Simulation summary

Cu2Ni (I4/mmm, No. 139) (uniaxially strained by -2.4% along [110], zero transverse strain) was studied in HSE06 hybrid DFT, where its D(E) averaged from about 0.2 eV below to about 0.2 eV above EF equals 0.352 states/eV per atom, its average electron speed at the Fermi level equals 8.473 10⁵ m/s, its E_strain equals 4.064 meV per atom and its uniaxial stress σ (positive in tension) equals -4.909 GPa.

Within HISS, AgAl3Y4 (I4/mmm, No. 139) is found to have a D(E) averaged from about 0.2 eV below to about 0.2 eV above EF of 0.403 states/eV per atom.

Within PBEsol+SOC, Cu2InPd (P4/mmm, No. 123) is found to have a D(E) averaged from about 0.2 eV below to about 0.2 eV above EF of 0.397 states/eV per atom.

Ir3MoRu3Ti (P4mm, No. 99) was studied in mBEEF, where its D(E) averaged from about 0.2 eV below to about 0.2 eV above EF equals 0.766 states/eV per atom.

GeLi2 (Cmcm, No. 63) was studied in HSE06 hybrid DFT, where its D(E) averaged from about 0.2 eV below to about 0.2 eV above EF equals 0.189 states/eV per atom, its Hill shear modulus equals 23.07 GPa, its isotropic Young's modulus in the Voigt–Reuss–Hill (VRH) scheme equals 57.60 GPa, its νH equals 0.248, its polycrystalline longitudinal sound velocity equals 4.712 km s⁻¹ and its transverse sound velocity vt of the polycrystalline aggregate equals 2.727 km s⁻¹.

Within MS2, IrNb3 (Pm-3n, No. 223) is found to have a D(E) averaged from about 0.2 eV below to about 0.2 eV above EF of 0.621 states/eV per atom.

Ni4ScTi (F-43m, No. 216) was studied in MS1, where its D(E) averaged from about 0.2 eV below to about 0.2 eV above EF equals 0.756 states/eV per atom.

BaCuSn (P-6m2, No. 187) (cell parameters taken from BaAuSn) was studied in AM05, where its D(E) averaged from about 0.2 eV below to about 0.2 eV above EF equals 0.748 states/eV per atom and its average electron speed at the Fermi level equals 3.864 10⁵ m/s.